Calculated properties

## C₈H₈ClNO₆ (space group #2)
r²SCAN+rVV10 shifted to the HSE06 gap results
long-wavelength limit of the optical refractive index n_∞: 1.77
ion-clamped dielectric constant: 3.12
optical constant n at 589 nm: 1.82
birefringence Δn at long wavelengths: 0.466
birefringence at 589 nm: 0.561
Abbe number: 16

## MgMn₂O₄ (space group #9)
r²SCAN+U shifted to the HSE06 gap results
long-wavelength limit of the optical refractive index n_∞: 2.18
ion-clamped dielectric constant: 4.74
optical constant n at 589 nm: 2.34
birefringence Δn at long wavelengths: 0.129
birefringence at 589 nm: 0.217
direct absorption onset at α = 1 μm⁻¹: 2.45 eV

## C₁₀H₄ClMnO₄S (space group #2)
r²SCAN+rVV10 shifted to the HSE06 gap results
long-wavelength limit of the optical refractive index n_∞: 1.92
ion-clamped dielectric constant: 3.70
optical constant n at 589 nm: 1.99
birefringence Δn at long wavelengths: 0.304
birefringence at 589 nm: 0.348
Abbe number: 18

## PrBi₂O₄I (space group #123)
r²SCAN shifted to the HSE06 gap results
long-wavelength limit of the optical refractive index n_∞: 2.43
ion-clamped dielectric constant: 5.90
optical constant n at 589 nm: 2.60
birefringence Δn at long wavelengths: 0.145
birefringence at 589 nm: 0.202
direct absorption onset at α = 1 μm⁻¹: 2.49 eV

## Rb₂PtH₄ (space group #136)
r²SCAN shifted to the HSE06 gap results
long-wavelength limit of the optical refractive index n_∞: 1.73
ion-clamped dielectric constant: 3.00
optical constant n at 589 nm: 1.78
birefringence Δn at long wavelengths: 0.011
birefringence at 589 nm: 0.003
Abbe number: 20

## RbK₃Na₂Cl₆ (space group #12)
r²SCAN+rVV10 shifted to the HSE06 gap results
long-wavelength limit of the optical refractive index n_∞: 1.56
ion-clamped dielectric constant: 2.44
optical constant n at 589 nm: 1.58
birefringence Δn at long wavelengths: 0.001
birefringence at 589 nm: 0.001
Abbe number: 50

## KSmMgCl₆ (space group #163)
r²SCAN+rVV10 shifted to the HSE06 gap results
long-wavelength limit of the optical refractive index n_∞: 1.66
ion-clamped dielectric constant: 2.75
optical constant n at 589 nm: 1.68
birefringence Δn at long wavelengths: 0.024
birefringence at 589 nm: 0.026
Abbe number: 44

## K₃IrF₈ (space group #139)
r²SCAN shifted to the HSE06 gap results
long-wavelength limit of the optical refractive index n_∞: 1.58
ion-clamped dielectric constant: 2.51
optical constant n at 589 nm: 1.60
birefringence Δn at long wavelengths: 0.002
birefringence at 589 nm: 0.003
Abbe number: 40

## Tl₂Fe(SO₄)₂·6H₂O (space group #14)
r²SCAN+U shifted to the HSE06 gap results
long-wavelength limit of the optical refractive index n_∞: 1.65
ion-clamped dielectric constant: 2.74
optical constant n at 589 nm: 1.68
birefringence Δn at long wavelengths: 0.014
birefringence at 589 nm: 0.015
Abbe number: 43
observed: refractive index = 1.6162 (at 589 nm, greatest principal value), size of the birefringence = 0.0233 (monoclinic Tutton's salt, single crystal, at 589 nm)

## RbCu₂SnCl₈ (space group #2)
r²SCAN+rVV10 shifted to the HSE06 gap results
long-wavelength limit of the optical refractive index n_∞: 2.04
ion-clamped dielectric constant: 4.18
optical constant n at 589 nm: 1.75
birefringence Δn at long wavelengths: 0.463
birefringence at 589 nm: 0.217
direct absorption onset at α = 1 μm⁻¹: 1.07 eV

## Fe(H₃PO₄)₂(H₂PO₄)₂ (space group #2)
r²SCAN+U+rVV10 shifted to the HSE06 gap results
long-wavelength limit of the optical refractive index n_∞: 1.58
ion-clamped dielectric constant: 2.49
optical constant n at 589 nm: 1.59
birefringence Δn at long wavelengths: 0.061
birefringence at 589 nm: 0.062
Abbe number: 77

## C₂H₂KN₅O₂ (space group #14)
r²SCAN+rVV10 shifted to the HSE06 gap results
long-wavelength limit of the optical refractive index n_∞: 1.68
ion-clamped dielectric constant: 2.82
optical constant n at 589 nm: 1.71
birefringence Δn at long wavelengths: 0.198
birefringence at 589 nm: 0.210
Abbe number: 33

## Na₂AcPuSe₄ (space group #10)
r²SCAN+rVV10 shifted to the HSE06 gap results
long-wavelength limit of the optical refractive index n_∞: 2.27
ion-clamped dielectric constant: 5.14
optical constant n at 589 nm: 2.41
birefringence Δn at long wavelengths: 0.172
birefringence at 589 nm: 0.272
direct absorption onset at α = 1 μm⁻¹: 2.47 eV

## CuCdF₄ (space group #140)
r²SCAN shifted to the HSE06 gap results
long-wavelength limit of the optical refractive index n_∞: 1.55
ion-clamped dielectric constant: 2.40
optical constant n at 589 nm: 1.56
birefringence Δn at long wavelengths: 0.026
birefringence at 589 nm: 0.028
Abbe number: 75

## CsSrI3 (space group Cmcm)
r²SCAN+rVV10 shifted to the HSE06 gap results
long-wavelength limit of the optical refractive index n_∞: 1.84
ion-clamped dielectric constant: 3.37
optical constant n at 589 nm: 1.88
birefringence Δn at long wavelengths: 0.008
birefringence at 589 nm: 0.009
Abbe number: 27

## LaUO₂(CN₂) (space group #8)
r²SCAN shifted to the HSE06 gap results
long-wavelength limit of the optical refractive index n_∞: 2.45
ion-clamped dielectric constant: 5.99
optical constant n at 589 nm: 1.96
birefringence Δn at long wavelengths: 0.228
birefringence at 589 nm: 1.495
direct absorption onset at α = 1 μm⁻¹: 1.57 eV

## C6H2F4 (space group P21/c)
r²SCAN+rVV10 shifted to the HSE06 gap results
long-wavelength limit of the optical refractive index n_∞: 1.67
ion-clamped dielectric constant: 2.80
optical constant n at 589 nm: 1.71
birefringence Δn at long wavelengths: 0.382
birefringence at 589 nm: 0.419
Abbe number: 26

## SrCoSeO₆ (space group #5)
r²SCAN+U shifted to the HSE06 gap results
long-wavelength limit of the optical refractive index n_∞: 2.13
ion-clamped dielectric constant: 4.53
optical constant n at 589 nm: 2.25
birefringence Δn at long wavelengths: 0.236
birefringence at 589 nm: 0.314
Abbe number: 11

## InAlO₃ (space group #148)
r²SCAN shifted to the HSE06 gap results
long-wavelength limit of the optical refractive index n_∞: 1.88
ion-clamped dielectric constant: 3.54
optical constant n at 589 nm: 1.91
birefringence Δn at long wavelengths: 0.008
birefringence at 589 nm: 0.011
Abbe number: 41

## FrIn(SeO₄)₂ (space group #147)
r²SCAN shifted to the HSE06 gap results
long-wavelength limit of the optical refractive index n_∞: 1.67
ion-clamped dielectric constant: 2.80
optical constant n at 589 nm: 1.69
birefringence Δn at long wavelengths: 0.007
birefringence at 589 nm: 0.007
Abbe number: 48

## Al₂O₃ (space group #58)
r²SCAN shifted to the HSE06 gap results
long-wavelength limit of the optical refractive index n_∞: 1.53
ion-clamped dielectric constant: 2.34
optical constant n at 589 nm: 1.54
birefringence Δn at long wavelengths: 0.024
birefringence at 589 nm: 0.025
Abbe number: 64
observed: Al2O3 (corundum, R-3c): size of the birefringence = 0.008 (single crystal, visible); Al2O3 (phase not stated): electronic permittivity = 3.1 (from n squared); Al2O3 (sapphire, R-3c): refractive index = 1.769 (at 589.3 nm, 293 K)

## Li₂CaCdSb₂ (space group #26)
r²SCAN shifted to the HSE06 gap results
long-wavelength limit of the optical refractive index n_∞: 3.30
ion-clamped dielectric constant: 10.9
optical constant n at 589 nm: 4.14
birefringence Δn at long wavelengths: 0.021
birefringence at 589 nm: 0.301
direct absorption onset at α = 1 μm⁻¹: 1.35 eV

## Bi2SeSI2 (space group Pm)
r²SCAN shifted to the HSE06 gap + spin-orbit coupling results
long-wavelength limit of the optical refractive index n_∞: 3.12
ion-clamped dielectric constant: 9.74
optical constant n at 589 nm: 3.53
birefringence Δn at long wavelengths: 0.379
birefringence at 589 nm: 0.333
direct absorption onset at α = 1 μm⁻¹: 1.40 eV

## Cs3Mn2SnBr9 (space group P-3m1)
r²SCAN+U+rVV10 shifted to the HSE06 gap results
long-wavelength limit of the optical refractive index n_∞: 1.99
ion-clamped dielectric constant: 3.95
optical constant n at 589 nm: 2.08
birefringence Δn at long wavelengths: 0.002
birefringence at 589 nm: 0.003
Abbe number: 13